First-principles data

crystal & symmetry & theory & result \\
\hline
HfCo4In & F-43m & r2SCAN meta-GGA & unscreened Drude plasma frequency ħω_p 3.20 eV; lowest plasmon energy ħω_pl 15.86 eV; plasmonic figure of merit −ε′/ε″ at 633 nm 0.08; solar absorptivity of the opaque material 40 %; VLT (10 nm film) 18 %; ⟨ε$_{2}$^inter⟩ (800–2500 nm) 41 \\
Ca2CuAu4Ge3 & P-4m2 & r2SCAN meta-GGA & mean Ca Bader volume 14.4 Å³; mean Cu Bader volume 14.9 Å³; mean Au Bader volume 25.2 Å³; mean Ge Bader volume 18.6 Å³ \\